Calculated properties

## an adlayer of RuCp on Ru(0001), 1.59 nm² cell
rev-vdW-DF2 results
remark: not checked against measurements; a forced packing, past saturation
mean formation energy per adsorbate (5.0 per nm², against Ru(s), CH4(g) and H2(g)): 5.81 eV